| compound | space group | system | experiment | theory | calculated band gap [eV] |
|---|---|---|---|---|---|
| SrB2C2 | P4/mbm | - | - | optB88-vdW | 0.00 |
| Hg₄BeSe₅ | I-4 | - | - | MS1 | 0.00 |
| Hg4SSe2Te | C2/m | - | - | DFT (LDA) | 0.00 |
| Zn₂Cd₄SeS₃Te₂ | C2 | - | - | DFT-HSE06 | 1.45 |
| YSc2InN4 | Pmm2 | -2% biaxial strain in the (010) plane | - | DFT-r2SCAN | 1.14 |
| AlYCO | P6₃mc | - | - | HSE12s | 2.20 |
| Hg₂Ca₂SiGe | P-6m2 | - | - | DFT-HSE06 | 0.00 |
| antimonselite (Sb₂Se₃) | - | -3% equibiaxial strain in (100), other strain components zero | unstrained Sb2Se3 (Pnma): band gap = 1.2 eV (300 K) | RS-DDH | 1.00 |
| LaNa₂O₆I | R-3 | +2% (11-20) biaxial strain | - | DFT (LDA) | 2.25 |
| Cu₄AuHf | F-43m | +2% equibiaxial strain in (001), other strain components zero | - | DFT-HSE06 | 0.00 |
| In₂CdO₄ | P-42m | - | - | DFT-HSE06 | 2.17 |
| Au₂SiSe₃ | Cmc2₁ | cell parameters taken from Au₂SiS₃ | - | LAK | 1.40 |